Calculated properties

| formula | space group | theory | formation energy [eV per atom] |
|---|---|---|---|
| TbB4 | P4/mbm | RPBE | -0.58 |
| Na2Mg(CO3)2 | R-3 | RPBE | -1.76 |